At the r2SCAN+rVV10 level, Ru11IrO48 (C2) shows a volume of 14.4 Å³/atom.
At the DFT-HSE06 level, kesterite Ag2CdSnS4 shows a calculated least direct gap of 1.54 eV, a calculated band gap with spin-orbit coupling of 1.53 eV, a density of 4.80 g/cm³ and an energy above competing phases of -22 meV/atom. As measured, Ag2CdSnS4 (orthorhombic, Cmc21) has a density of 4.9521 g/cm³ (X-ray density).
At the DFT-r2SCAN level, P2-sodium cobalt oxide(10-11) (P63/mmc) (no spin) (remark: may be polar) shows a surface energy of 1.62 J/m2.
According to DFT-HSE06, BaTm2O4 (Cmcm) (remark: 4f levels left out) has a calculated least direct gap of 4.46 eV and a calculated band gap with spin-orbit coupling of 4.40 eV.
According to DFT-r2SCAN, Ba16Ag8Sc7AlO32(114) (I4/mmm) (remark: may be polar) has a surface energy of 1.01 J/m2.
According to r2SCAN+rVV10, Zn2Ge2SbAs3(001) (C2) has a surface energy of 0.80 J/m2.
According to G0W0 with spin-orbit coupling, Al2Mo3O12 (Pbcn) has a calculated band gap of 6.59 eV.
At the the study of adsorption in HSE06 (starting from r2SCAN's structures) level, a (010) slab of CaAl2O4 (monocalcium aluminate) (P21/m) shows an adsorption energy of F by HSE06 of 1.27 eV.
At the DFT-HSE06 level, Tl2Ti4(AsO4)(PO4)5 (C2) shows a formation energy of -2.46 eV/atom.
According to DFT-r2SCAN, Th3GeO8(112) (I-42m) has a surface energy of 1.16 J/m2.
At the DFT-PBEsol level, Sc3SiN2(10-11) (P63/mmc) shows a surface energy of 1.70 J/m2.
At the DFT-r2SCAN level, Na5BrCl4 (R-3m) shows a formation energy of -2.04 eV/atom.